{"compound": "SiO2 film on the Si(001) substrate in model 2", "system": "regular Si-Si bond with added H and Cl (charge 0; 1.0 Å into the Si from the interface; nearest its centre are Si at 1.2 Å, O at 1.4 Å and O at 1.5 Å) in a stack", "method": "PBEsol on HSE06 geometries", "remark": "atoms' shifts narrowly missed their lab check; one small model of the interface", "defect-induced initial-state Si 2p CLS of a single atom at 1.2 Å from the centre of the defect [eV]": 0.62, "defect-induced initial-state O 1s CLS of a single atom at 1.4 Å from the centre of the defect [eV]": 0.04, "defect-induced initial-state O 1s CLS of a single atom at 1.5 Å from the centre of the defect [eV]": 0.33, "defect-induced initial-state Si 2p CLS of a single atom at 2.7 Å from the centre of the defect [eV]": -0.30, "defect-induced initial-state Si 2p CLS of a single atom at 2.9 Å from the centre of the defect [eV]": 0.23, "initial-state Si 2p core-electron binding energy shift (ΔCEBE) induced by the defect on one atom lying 3.0 Å from its centre, the lower in value of 2 classes at that radius [eV]": -0.01}